Simulation summary

Q: What does r²SCAN+rVV10, from the elastic constants give for BaLiN (space group Pnma, #62)?
A: The polycrystalline P-wave velocity V_P is 3.52 km/s, the S-wave velocity V_S of the polycrystalline aggregate is 1.50 km/s and the θ_D from the elastic constants C_ij is 174 K.

Task: estimate the r²SCAN, from the elastic constants result for GeRe2O6 (space group P-31m, #162).
Answer: polycrystalline P-wave velocity V_P 7.17 km/s, S-wave velocity V_S of the polycrystalline aggregate 4.11 km/s and θ_D from the elastic constants C_ij 630 K

Task: estimate the r²SCAN+rVV10, from the elastic constants result for InZn2PS2 (space group Cmc21, #36).
Answer: polycrystalline P-wave velocity V_P 5.18 km/s, S-wave velocity V_S of the polycrystalline aggregate 2.74 km/s and θ_D from the elastic constants C_ij 327 K

Q: What does r²SCAN, from the elastic constants give for Al4GeO8 (space group P-4m2, #115)?
A: The polycrystalline P-wave velocity V_P is 9.45 km/s, the S-wave velocity V_S of the polycrystalline aggregate is 5.53 km/s and the θ_D from the elastic constants C_ij is 870 K.

Task: estimate the r²SCAN+U, from the elastic constants result for Cu3AgNa2O6 (space group C2/m, #12).
Answer: polycrystalline P-wave velocity V_P 4.45 km/s, S-wave velocity V_S of the polycrystalline aggregate 2.33 km/s and θ_D from the elastic constants C_ij 308 K

Task: estimate the r²SCAN+rVV10, from the elastic constants result for SrBa2KPOTe (space group Imm2, #44).
Answer: polycrystalline P-wave velocity V_P 3.74 km/s, S-wave velocity V_S of the polycrystalline aggregate 2.06 km/s and θ_D from the elastic constants C_ij 213 K

Task: estimate the r²SCAN, from the elastic constants result for 2H-CuAlO2 (space group P63/mmc).
Answer: polycrystalline P-wave velocity V_P 7.72 km/s, S-wave velocity V_S of the polycrystalline aggregate 4.15 km/s and θ_D from the elastic constants C_ij 622 K

Task: estimate the r²SCAN, from the elastic constants result for MgCa2SiTe (space group P4/nmm, #129).
Answer: polycrystalline P-wave velocity V_P 5.18 km/s, S-wave velocity V_S of the polycrystalline aggregate 3.15 km/s and θ_D from the elastic constants C_ij 344 K

Task: estimate the r²SCAN+D3, from the elastic constants result for CsTiNbO5 (space group Pnma).
Answer: polycrystalline P-wave velocity V_P 5.26 km/s, S-wave velocity V_S of the polycrystalline aggregate 2.89 km/s and θ_D from the elastic constants C_ij 376 K

Q: What does r²SCAN, from the elastic constants give for Zn2SiS2 (space group R3m, #160)?
A: The polycrystalline P-wave velocity V_P is 5.99 km/s, the S-wave velocity V_S of the polycrystalline aggregate is 3.31 km/s and the θ_D from the elastic constants C_ij is 402 K.

Task: estimate the r²SCAN+rVV10, from the elastic constants result for Bi3TlTe2I6 (space group C2, #5).
Answer: polycrystalline P-wave velocity V_P 1.75 km/s, S-wave velocity V_S of the polycrystalline aggregate 0.95 km/s and θ_D from the elastic constants C_ij 89 K

Task: estimate the r²SCAN, from the elastic constants result for antifluorite potassium oxide.
Answer: polycrystalline P-wave velocity V_P 4.64 km/s, S-wave velocity V_S of the polycrystalline aggregate 2.47 km/s and θ_D from the elastic constants C_ij 289 K

Q: What does r²SCAN, from the elastic constants give for AlGePN4 (space group I212121, #24)?
A: The polycrystalline P-wave velocity V_P is 9.55 km/s, the S-wave velocity V_S of the polycrystalline aggregate is 5.37 km/s and the θ_D from the elastic constants C_ij is 807 K.

Q: What does r²SCAN, from the elastic constants give for rutile GeO2 (space group P42/mnm)?
A: The polycrystalline P-wave velocity V_P is 8.50 km/s, the S-wave velocity V_S of the polycrystalline aggregate is 4.89 km/s and the θ_D from the elastic constants C_ij is 755 K.
Experimentally, it has a longitudinal speed of sound of 8.56 km/s (rutile, 298 K), a transverse speed of sound of 4.9 km/s (rutile, 298 K) and a Debye temperature of 773.3 K (rutile, 293 K, from elastic constants, Hill average of single-crystal elastic constants, ultrasonic pulse).